[r2SCAN meta-GGA] LaSc2InN4 (space group P4/mmm, tetragonal): mean density of states in a window of roughly ±0.2 eV centred on EF = 0.105 states/eV per atom
[TASK] MgBi2Te4 (space group R-3m, rhombohedral): calculated direct gap Eg,dir = 1.532 eV
[DFT (PBEsol)] Zr3Nb3SiAs2 (space group P-62m, hexagonal): lowest optical-branch frequency at the BZ center (negative for an imaginary mode) = -59.81 cm⁻¹
[DFT (PBEsol)] La2GaAl2Ge (space group P-6m2, hexagonal): cell volume per atom = 23.3 Å3/atom
[r2SCAN meta-GGA] Sr2Sn (space group Fm-3m, cubic): calculated band gap Eg = 0.71 eV
[HSE06 hybrid DFT] Mo2Ge (space group P-31m, trigonal): cell volume per atom = 18.3 Å3/atom
[r2SCAN meta-GGA] Ba3SSe2 (space group P-3m1): cell volume per atom = 35.4 Å3/atom
[WC] Cu2SiO4 (space group I-42d, tetragonal), +1.6% biaxial strain in the (001) plane: total magnetic moment per atom = 0.01 μB/atom